First-principles data

[r2SCAN+rVV10] non-crystalline Ga–Te–Se (13 at.% Ga, 65 at.% Te and 22 at.% Se) (remark: a learned potential made the glass): density = 5.409 g/cm³, Young's modulus = 21.3 GPa, mean coordination = 2.58, mean bond length = 2.678 Å, formation energy = -0.0904 eV/atom
[r2SCAN with HSE06's shift] non-crystalline Ge–Sb–S (14 at.% Ge, 20 at.% Sb and 66 at.% S) (remark: a learned potential made the glass; this method failed a lab check: Tauc gap, between like materials): theoretical Tauc gap = 2.22 eV
[r2SCAN+rVV10] non-crystalline Hf-Sr-Si-O-N (cation ratio Hf:Sr:Si = 83:9:8, N/(N+O) = 0.47) (remark: a learned potential made the glass): density = 8.903 g/cm³, Young's modulus = 142 GPa, mean coordination of the cations = 5.74, mean bond length = 2.162 Å, formation energy = -2.66 eV/atom
[r2SCAN with HSE06's shift] non-crystalline Ge–Te–Se (9 at.% Ge, 77 at.% Te and 14 at.% Se) (remark: a learned potential made the glass; this method failed a lab check: Tauc gap, between like materials): theoretical Tauc gap = 0.619 eV